Simulation summary

According to B2GP-PLYP-D3(BJ)//ωB97X-D3(BJ), the gas-phase dissociative electron attachment e⁻ + Rh(iPr-amd)(C2H4) → Rh(C2H4)⁻ + iPr-amd (iPr-amd: N,N'-diisopropylacetamidinato) (remark: not checked against measurements) has a 0 K thermochemical limit for the reaction of 3.17 eV.

According to r²SCAN on HSE06 geometries, a vanadium atom occupying a silicon lattice site paired with a phosphorus atom occupying a silicon lattice site in 4H-SiC (No. 186) (4H polytype, charge +1, spin 1/2, on the quasi-cubic site of Si and the quasi-cubic site of Si, about C1 symmetry, nucleus: C with 3 Si at 1.87 to 1.88 Å and 1 V at 1.98 Å, 1.98 Å from the atom with the most spin) has a spin density integrated over the atom's Voronoi cell of -0.007 electrons.

According to r²SCAN+rVV10, a C atom (bonded to H and 2 C, and to Ir of the surface; C-C 1.44 to 1.48 Å, C-surface Ir 2.16 Å) of intact adsorbed Ir(acac)3 on bare Ir(111) (coverage 0.63 per nm²) has a C–H bond length of 1.09 Å and a perpendicular height above the outermost heavy atom of the adsorbate-free substrate of 2.2 Å.

At the HSE06 on r²SCAN geometries level, an O atom (bonded to 3 In and 1 Ga; 3.13 Å from the defect) at an O vacancy holding one H (charge -1; as H on metal; the missing O was bonded to 2 In and 2 Zn; nearest metals Zn at 1.7 Å, Zn at 1.9 Å, In at 2.4 Å, Zn at 2.5 Å and Ga at 3.2 Å) in a-In–Ga–Zn–O with cation ratio In:Ga:Zn = 3:1:1 (remark: such values missed their lab check; a learned potential made the glass; it may ionize in a larger cell; metals trap two of the electrons, and in HSE06 such forms are almost never as stable as charge +1; includes a lasting rearrangement of the glass; the sign means little, as η is near 1) shows a C_Q(¹⁷O) of 3.03 MHz.

At the r²SCAN level, Bi substituting for Si at an undissociated screw dislocation in Si (No. 227) (Burgers vector 1/2⟨110⟩, line along ⟨110⟩, core structure: glide set, reconstructed with a double period, one defect per 15.4 Å of line) (remark: this method missed its lab check) shows a defect–dislocation binding energy for q = +1, positive for attraction of 0.41 eV.

According to r²SCAN+rVV10, a free-standing (101) slab of tetragonal (P42/nmc) ZrO$_{2}$ with 5 cation layers (indexed with a = 3.6 Å, b = 3.6 Å, c = 5.2 Å, 4 × (O → NH) per 45 Å² on each surface) (remark: not checked against measurements) has an in-plane polar displacement of cations relative to anions at the film centre (magnitude) of 0.061 Å and a magnitude of the out-of-plane cation off-centering relative to the anions at the slab center of 0.004 Å.

According to PBEsol (partly with r²SCAN force constants) + T-matrix and Boltzmann transport, Ta on Al's site in zinc-blende AlP (F-43m) (charge +2, no free-carrier scattering, 1e20 defects/cm³, 300 K, relaxation-time approximation) (remark: the same calculation in r2SCAN missed its lab check on dopants that give free carriers; the defect's scattering is probably a little low; from a small supercell, whose images affect the defect strongly) has a phonon frequency at 50% cumulative lattice thermal conductivity of 3.3 THz and a phonon mean free path Λ corresponding to a normalized cumulative thermal conductivity of 50% of 56 nm.

At the harmonic transition-state theory on rev-vdW-DF2 level, splitting of Al(C$_{2}$H$_{5}$)$_{2}$F* into Al(C$_{2}$H$_{5}$)F* + C$_{2}$H$_{5}$* on the mixed aluminum/ruthenium-terminated RuAl(110) surface (remark: this method missed its lab check on barriers) shows a log₁₀ of the forward rate constant k$_{f}$ (s⁻¹) at 200 °C of 12.0, a log₁₀ of the forward rate constant k$_{f}$ (s⁻¹) at 300 °C of 12.1, a log₁₀ of the forward rate constant k$_{f}$ (s⁻¹) at 400 °C of 12.2, a log10 of the backward rate constant in site⁻¹ s⁻¹ at 300 °C and unit coverages of 8.9 and a log10 of the reactive uptake coefficient per gas-surface collision at T = 300 °C of 0.0.

According to r²SCAN, a Ga atom (neighbours O at 1.78, 1.85, 1.91 and 1.96 Å; nearest metal In at 3.10 Å; 1.64 Å from the defect) at an O vacancy (charge +2; the missing O was bonded to 3 Ga; nearest metals Ga at 1.6 Å, Ga at 2.4 Å, Ga at 3.1 Å, In at 3.3 Å and Ga at 3.6 Å) in a-InGaO (In:Ga = 1:5) (remark: such values missed their lab check; a learned potential made the glass; includes a lasting rearrangement of the glass) has a ⁷¹Ga quadrupole coupling C_Q (eQV_zz/h) of 33.7 MHz and an asymmetry parameter of the nuclear quadrupole interaction of 0.70.

At the rev-vdW-DF2//r²SCAN+rVV10 level, the reaction O-AlH2(NMe3)* + H2O → O-AlH(OH)(NMe3)* + H2 (co-reactant's ligand exchange; following O-H* + AlH3(NMe3) → O-AlH2(NMe3)* + H2; the grafted Al is bonded to one O and one OH of the surface) on hydroxylated Al$_{2}$O$_{3}$(0001) of the α phase, with 15.3 bridging OH groups per nm² (simulation cell of area 1.37 nm²) (remark: r2SCAN+rVV10 missed its lab check on barriers) shows an energy barrier relative to the adsorbed reactants of 0.42 eV, a transition state energy E$_{TS}$ referenced to the non-interacting reactants of -0.23 eV and a reverse barrier from the adsorbed products of 1.08 eV.

At the B3LYP-D4/C-PCM level, the first intermediate in the aqueous cleavage of the Si-Si bond of SiH3-SiH3 (a cluster model of silicon) by water (4 further explicit waters, in pure water, associative path; at this point: adduct) shows a d(Si–Si) for the bond to the leaving group of 2.353 Å, a new Si–O bond length of 1.939 Å and a new bond–leaving group bond angle of 92 deg.

At the r²SCAN on HSE06 geometries level, a chlorine atom occupying an oxygen lattice site paired with a calcium atom occupying a gallium lattice site (Cl$_{O}$–Ca$_{Ga}$) in β-Ga$_{2}$O$_{3}$ (No. 12) (charge +1, spin 1/2, on the O site with 3 Ga at a mean 1.91 Å and the Ga site with 6 O at a mean 2.00 Å, about C1 symmetry, nucleus: Ga with 6 O at 1.92 to 2.07 Å, 2.07 Å from the atom with the most spin) shows a ⁶⁹Ga quadrupolar coupling constant C$_{Q}$ of 12.9 MHz and a spin density integrated over the atom's Voronoi cell of -0.006 electrons.